DFT results

| Formula | Symmetry | Functional | Remark | Debye temperature from elastic constants [K] |
|---|---|---|---|---|
| K2NaBr3 | Immm | PET-OMat-S (machine-learned potential) | - | 174.1 |
| KYIn2Br6 | R3 | DFT (PBEsol) | - | 90.79 |
| HgPbSe | P3m1, no. 156 | optPBE-vdW | doubtful: it relaxed to a cell whose proportions differ from the given one's by over 8% | 94.82 |
| ScAuO2 | R-3m, no. 166 | DFT (PBEsol) | - | 321.5 |
| Li2SiS3 | Cc, no. 9 | LC-ωPBE | - | 389.3 |
| Hf2PdIn | P4/mmm, no. 123 | hybrid DFT (HSE06) | - | 219.3 |
| MgZn2P2 | P-3m1, no. 164 | DFT (PBEsol) | - | 410.1 |
| Sr3S2Se | P-3m1, no. 164 | DFT (PBEsol) | - | 309.2 |
| ZrCu2Ni2Ga | Imm2, no. 44 | PET-OMat-S (machine-learned potential) | - | 360.6 |
| Cd3PbSe4 | Pmmm, no. 47 | DFT (PBEsol) | - | 228.5 |
| Cs2TeCl4I2 | I4/mmm, no. 139 | DFT (PBEsol) | - | 112.0 |
| La2GeCN4F2 | C2/m, no. 12 | PET-MAD-S 1.6 (machine-learned potential) | - | 325.5 |
| BaInPdCd | R3m | DFT (PBEsol) | - | 181.5 |
| Ba2Au3Ga | Pmm2, no. 25 | DFT (PBEsol) | - | 151.7 |
| Ca2CoNi2 | C2/m, no. 12 | PET-OMat-S (machine-learned potential) | not the ground state | 329.1 |
| Mg2GeO4 | Imma | PET-OMat-S (machine-learned potential) | - | 692.3 |